low-density non-crystalline InGaZnO$_4$ (mass density 4.75 g/cm³), O atom (bonded to 2 In, 1 Ga and 1 Zn; 2.77 Å from the defect) at an O vacancy holding one H (charge +1; as H on metal; the missing O was bonded to 2 In and 1 Zn; nearest metals In at 1.7 Å, In at 2.4 Å, Ga at 3.1 Å, Zn at 3.3 Å and In at 3.6 Å) / DFT-r2SCAN (remark: not checked against measurements; a learned potential made the glass; without the cell's charged background, about 0.2 eV higher per unit of positive charge; with the core hole its sign may differ) / initial-state oxygen 1s core-electron binding energy minus its mean value in the film without defects 0.05 eV / initial-state O 1s core-level binding energy shift relative to the same atom in the defect-free structure 0.02 eV
Ga$_2$O$_3$ in the amorphous state, O atom (bonded to 3 Ga; 3.94 Å from the defect) at an O vacancy holding two H (charge +2; as one H on metal and a hydroxyl; the missing O was bonded to 3 Ga; nearest metals Ga at 1.8 Å, Ga at 1.9 Å, Ga at 2.4 Å, Ga at 3.1 Å and Ga at 3.5 Å) / DFT-r2SCAN (remark: not checked against measurements; a learned potential made the glass; without the cell's charged background, about 0.2 eV higher per unit of positive charge; with the core hole its sign may differ) / initial-state oxygen 1s core-electron binding energy minus its mean value in the film without defects 0.27 eV / initial-state O 1s core-level binding energy shift relative to the same atom in the defect-free structure 0.11 eV
amorphous oxide with a metal composition of In:Ga:Zn = 4:2:3, O atom (bonded to 1 In and 3 Zn; 2.78 Å from the defect) at an O vacancy holding two H (charge 0; as two H on metals; the missing O was bonded to 3 In and 1 Zn; nearest metals Zn at 2.1 Å, In at 2.2 Å, In at 2.3 Å, In at 2.5 Å and Zn at 3.1 Å) / DFT-r2SCAN (remark: not checked against measurements; a learned potential made the glass; with the core hole its sign may differ) / initial-state oxygen 1s core-electron binding energy minus its mean value in the film without defects -0.37 eV / initial-state O 1s core-level binding energy shift relative to the same atom in the defect-free structure 0.17 eV
amorphous In-Ga-Zn oxide (In:Ga:Zn = 3:1:2), O atom (bonded to 3 In and 1 Zn; 3.47 Å from the defect) at interstitial H (charge -1; as a hydroxyl; nearest metals Zn at 2.5 Å, Ga at 2.6 Å, Zn at 2.6 Å, Zn at 2.6 Å and In at 2.7 Å) / DFT-r2SCAN (remark: not checked against measurements; a learned potential made the glass; it may ionize in a larger cell; metals trap two of the electrons, and in HSE06 such forms are almost never as stable as charge +1; includes a lasting rearrangement of the glass; without the cell's charged background, about 0.2 eV higher per unit of positive charge; with the core hole its sign may differ) / initial-state oxygen 1s core-electron binding energy minus its mean value in the film without defects 0.19 eV / initial-state O 1s core-level binding energy shift relative to the same atom in the defect-free structure 0.05 eV